orthorhombic TiSi (space group Pnma), Mg in solid solution, rich limits set by the pure elements or spontaneous vacancies, ignoring other compounds
functional: PBEsol on r2SCAN geometries
remark: not checked against measurements
activation energy for interstitial diffusion at equilibrium under Ti-rich conditions, referenced to the most stable site: 6.06 eV
activation energy for interstitial diffusion at equilibrium under Si-rich conditions, referenced to the most stable site: 6.46 eV

cubic CoSi2 (space group Fm-3m), Os in solid solution, rich limits set by the pure elements or spontaneous vacancies, ignoring other compounds
functional: r²SCAN
remark: not checked against measurements
activation energy for interstitial diffusion at equilibrium under Co-rich conditions, referenced to the most stable site: 2.75 eV
activation energy for interstitial diffusion at equilibrium under Si-rich conditions, referenced to the most stable site: 3.12 eV

Ni2Si (space group Pnma), dissolved Re, rich limits set by the pure elements or spontaneous vacancies, ignoring other compounds
functional: r²SCAN
remark: not checked against measurements; this route is in doubt
activation energy for interstitial diffusion at equilibrium under Ni-rich conditions, referenced to the most stable site: 5.07 eV
activation energy for interstitial diffusion at equilibrium under Si-rich conditions, referenced to the most stable site: 5.86 eV

Hf (space group P63/mmc), dissolved Mn
functional: PBEsol on r2SCAN geometries
remark: the same calculation in r2SCAN missed its lab check
activation energy for interstitial diffusion at equilibrium, referenced to the most stable site: 1.09 eV

hexagonal TiB2 (space group P6/mmm), Ir in solid solution, rich limits set by the pure elements or spontaneous vacancies, ignoring other compounds
functional: RPBE on r2SCAN geometries
remark: not checked against measurements; may not be converged with the cell's size; this route is in doubt
activation energy for interstitial diffusion at equilibrium under Ti-rich conditions, referenced to the most stable site: 6.83 eV
activation energy for interstitial diffusion at equilibrium under B-rich conditions, referenced to the most stable site: 9.55 eV

tetragonal Nb4N3 (space group I4/mmm), Na in solid solution, rich limits set by the pure elements or spontaneous vacancies, ignoring other compounds
functional: optB86b-vdW on r2SCAN geometries
remark: not checked against measurements
activation energy for interstitial diffusion at equilibrium under Nb-rich conditions, referenced to the most stable site: 8.34 eV
activation energy for interstitial diffusion at equilibrium under N-rich conditions, referenced to the most stable site: 10.36 eV

cubic Mo3Si (space group Pm-3n), Mn in solid solution, rich limits set by the pure elements or spontaneous vacancies, ignoring other compounds
functional: optB86b-vdW on r2SCAN geometries
remark: not checked against measurements
activation energy for interstitial diffusion at equilibrium under Mo-rich conditions, referenced to the most stable site: 5.42 eV
activation energy for interstitial diffusion at equilibrium under Si-rich conditions, referenced to the most stable site: 5.62 eV

tetragonal IrO2 (space group P4_2/mnm), In in solid solution, rich limits set by the pure elements or spontaneous vacancies, ignoring other compounds
functional: r²SCAN
remark: not checked against measurements; this route is in doubt
activation energy for interstitial diffusion at equilibrium under Ir-rich conditions, referenced to the most stable site: 5.61 eV
activation energy for interstitial diffusion at equilibrium under O-rich conditions, referenced to the most stable site: 8.47 eV

tetragonal WSi2 (space group I4/mmm), Pd in solid solution, rich limits set by the pure elements or spontaneous vacancies, ignoring other compounds
functional: optB86b-vdW on r2SCAN geometries
remark: not checked against measurements; may not be converged with the cell's size; this route is in doubt
activation energy for interstitial diffusion at equilibrium under W-rich conditions, referenced to the most stable site: 6.05 eV
activation energy for interstitial diffusion at equilibrium under Si-rich conditions, referenced to the most stable site: 6.42 eV

ZrC (space group Fm-3m), dissolved Rh, rich limits set by the pure elements or spontaneous vacancies, ignoring other compounds
functional: r²SCAN
remark: not checked against measurements
activation energy for interstitial diffusion at equilibrium under Zr-rich conditions, referenced to the most stable site: 4.56 eV
activation energy for interstitial diffusion at equilibrium under C-rich conditions, referenced to the most stable site: 5.24 eV

hexagonal Pd2Si (space group P-62m), Ni in solid solution, rich limits set by the pure elements or spontaneous vacancies, ignoring other compounds
functional: PBEsol on r2SCAN geometries
remark: not checked against measurements; this route is in doubt
activation energy for interstitial diffusion at equilibrium under Pd-rich conditions, referenced to the most stable site: 2.24 eV
activation energy for interstitial diffusion at equilibrium under Si-rich conditions, referenced to the most stable site: 3.34 eV

trigonal Ta2C (space group P-3m1), Mg in solid solution, rich limits set by the pure elements or spontaneous vacancies, ignoring other compounds
functional: RPBE on r2SCAN geometries
remark: not checked against measurements
activation energy for interstitial diffusion at equilibrium under Ta-rich conditions, referenced to the most stable site: 7.81 eV
activation energy for interstitial diffusion at equilibrium under C-rich conditions, referenced to the most stable site: 8.80 eV

trigonal Nb2N (space group P-31m), Os in solid solution, rich limits set by the pure elements or spontaneous vacancies, ignoring other compounds
functional: optB86b-vdW on r2SCAN geometries
remark: not checked against measurements
activation energy for interstitial diffusion at equilibrium under Nb-rich conditions, referenced to the most stable site: 4.63 eV
activation energy for interstitial diffusion at equilibrium under N-rich conditions, referenced to the most stable site: 6.21 eV

orthorhombic MoN (space group Pnma), V in solid solution, rich limits set by the pure elements or spontaneous vacancies, ignoring other compounds
functional: RPBE on r2SCAN geometries
remark: not checked against measurements; the perfect host can distort, which makes this less sure; this route is in doubt
activation energy for interstitial diffusion at equilibrium under Mo-rich conditions, referenced to the most stable site: 8.57 eV
activation energy for interstitial diffusion at equilibrium under N-rich conditions, referenced to the most stable site: 9.01 eV